DFT results

We ran B2GP-PLYP-D3(BJ)//ωB97X-D3(BJ) on the gas-phase dissociative electron attachment e⁻ + Fe(dmbd)(CO)3 → Fe(dmbd)(CO)2⁻ + CO (dmbd: 2,3-dimethylbutadiene) (remark: not checked against measurements; the double hybrid and the other functionals disagree; spin-contaminated) and found that its thermodynamic threshold energy at 0 K is 1.64 eV.

When gaseous Ti(PH2)F3 is calculated with ωB97X-D3(BJ), the total dipole moment is 0.83 D.

When substitutional phosphorus on an tungsten site in a-WSi2 (site-averaged) is calculated with r²SCAN (remark: not checked against measurements; a learned potential made the glass; sites were chosen for an easy hop of the host's atom), the vacancy-mediated migration barrier into an adjacent W vacancy is 0.98 eV.

When a free-standing (100) slab of antipolar orthorhombic (Pbca) Hf0.5Zr0.5O2 with 6 cation layers (Miller indices referred to a 10.0 × 5.2 × 5.1 Å cell, alternating Hf and Zr planes, 2 NH3 adsorbed per 27 Å² cell on each surface) is calculated with HSE06 on r2SCAN+rVV10 geometries (remark: not checked against measurements), the surface energy per unit area (mean of both faces, relative to the crystal and free NH3 at 0 K) is 0.61 J m⁻², the relative energy (references: bulk monoclinic P21/c and free NH3, 0 K) is 223.3 meV per cation and the ΔE_bulk of the parent phase relative to the m-phase (P21/c) is 55.4 meV per cation.

We ran r2SCAN on r2SCAN+rVV10 geometries on a Cl atom (in C2H6AlCl; bonded to Al, and to Si of the surface) of reacted AlMe2Cl (turned into C2H6AlClF (with F from the slab, on Si)) on fluorine-terminated silicon (111) with one fluorine atom on each outermost silicon atom (surface concentration Γ = 0.87 nm⁻²) (remark: an idealized termination; other products may be lower) and found that its Cl Bader charge (ground state) is -0.76 e, its Cl Bader charge (core-hole state, incl. hole charge) is -0.06 e and its increase in the adsorbate's Bader electron population with the core hole (an overestimate of the charge transfer) is 0.24.

We ran r²SCAN on one H atom captured by the C monovacancy in Ti3SiC2 in P6_3/mmc (H in 6-fold Ti coordination) (remark: rough, from a coarse k-mesh) and found that its relaxation volume ΔV_rel is -0.5 Å³.

When an Os-on-Zn substitution (OsZn) in ZnO (net magnetization 2 μB (q = +2), 3 μB (q = +1), metastable geometry for q = +2) is calculated with HSE (remark: a lower electronic state was found; the spin is unsure; such values missed their lab check), the energy released on relaxing charge state +2 from the equilibrium geometry of charge state +1 to its own is 1.21 eV, the Huang–Rhys S of the final charge state +2 after a vertical transition at the geometry of charge state +1 is 53, the effective phonon energy at charge +2, +2/+1 configuration coordinate is 20 meV, the effective phonon energy at charge +1, +2/+1 configuration coordinate is 22 meV and the free-to-bound emission linewidth at 0 K (hole capture in charge state +1) is 0.40 eV.

We ran HSE06 (relaxed in HSE06) + transition-state theory with r2SCAN prefactors on H_i in a-In-Al-Zn-O (In:Al:Zn = 3:1:2) (realization no. 1 of the 154-atom cell) (remark: a learned potential made the glass; the activation energy is too high, to judge by measurements on In-Ga-Zn oxides) and found that its Arrhenius Ea of defect diffusivity D, charge +1, 100–400 °C is 1.24 eV and its log D0 (base 10, D0 in cm²/s) from the Arrhenius relation D = D0 exp(-Ea/kT), q = +1, 100 to 400 °C is -1.5.

When Sc_N in the outermost plane of the TiN(100) surface (structural relaxation displaces scandium from the site) is calculated with BEEF-vdW on rescaled rev-vdW-DF2 geometries (remark: the same calculation in rev-vdW-DF2 missed its lab check on pure metals; magnetic, but relaxed without spin; metastable, as the impurity lies lower away from the site), the substitution energy of Sc for N, Sc from solid Sc, N returned to gaseous NH3 minus 3/2 H2 is 3.81 eV and the solute segregation energy (zero at the corresponding site 4.3 Å deep, negative where this site is more stable) is -5.72 eV.

When the recoil ejection of Zr from the surface of chlorine-modified monoclinic ZrO2(-111) (formerly bare, O substituted by 2 Cl, 3.0 per nm²) (Zr kicked along the outward surface normal, bonded by 4 Zr-O and 2 Zr-Cl bonds, 2.35 Å beneath the topmost atom, 1.33 nm² supercell, T = 0 K) is calculated with r²SCAN, the mean Zr-O bond length between it and the substrate before the kick is 2.05 Å, the mean Zr-Cl bond length between it and the substrate before the kick is 2.67 Å, the Bader charge on the kicked Zr atom before the kick is 2.56 e, the avg. Bader charge (bonded Cl neighbors, pre-kick) is -0.69 e and the avg. Bader charge (bonded O neighbors, pre-kick) is -1.31 e.

When interstitial H (charge 0; as H on metal; nearest metals Zn at 1.7 Å, Zn at 2.3 Å, Ga at 2.9 Å, Ga at 3.2 Å and Ga at 3.3 Å) in amorphous In-Ga-Zn-O (In:Ga:Zn = 3:2:1) is calculated with HSE (remark: not checked against measurements; a learned potential made the glass; the structure isn't a minimum in HSE06), the negative-U indicator E(q) − [E(q+1) + E(q−1)]/2, positive if this form is never stable, counting only the hydride at -1 is 1.90 eV.

We ran LAK on r2SCAN geometries on an O atom (bonded to 3 Ga; 2.49 Å from the defect) at interstitial H (charge -1; as a hydroxyl; nearest metals Ga at 2.3 Å, Ga at 2.5 Å, Ga at 2.7 Å, Ga at 2.8 Å and Ga at 3.0 Å) in Ga2O3 (amorphous) (remark: such values missed their lab check; a learned potential made the glass; metals trap two of the electrons; includes a lasting rearrangement of the glass) and found that its nuclear quadrupole coupling constant C_Q of ¹⁷O is 3.99 MHz.

When N on O's site next to interstitial Li in α-quartz SiO2 in P3221 (net spin 1 μB at charge +1 and 0 μB at charge 0) is calculated with HSE, the (+/0) defect level above the top of the valence band is 2.33 eV and the (+/0) defect level below the bottom of the conduction band is 5.49 eV.

We ran r²SCAN on Si on Ge's site next to interstitial F in diamond-cubic Ge in Fd-3m (at the measured lattice, charge +1, C1 symmetry, local vibrational mode: the highest of 4, shared by the defect's Si and F) and found that its fraction of the mode's kinetic energy localized on the defect's F atom is 0.65, its fraction of the mode's kinetic energy localized on the defect's Si atom is 0.35 and its vibration angle of the defect's F atom from a ⟨111⟩ direction is 7 °.

We ran RPBE on rescaled r2SCAN geometries on Cl interstitial migration in RhSi in Pnma (stable configuration: substitutional Cl on the Si sublattice plus the ejected Si atom) (remark: not checked against measurements; the small cell strains the saddle, raising its energy; one hop wasn't confirmed by a DFT saddle, so a barrier may be higher) and found that its [010] migration barrier ΔE_mig without zero-point vibrational energy (ZPVE) is 1.04 eV and its migration energy Em along [010] including r2SCAN ZPE is 1.03 eV.

When Cr at an interstitial site (Cr_i) in ordered In0.25Al0.75As in P-43m (chemically ordered alloy) is calculated with DD-RSH-CAM (remark: a lower state may be missing; a less sure level; may be too deep; less sure for a partly filled d or f shell; this method missed its lab check), the (+/0) defect level above the top of the valence band is 2.21 eV and the (+/0) defect level below the bottom of the conduction band is 0.04 eV.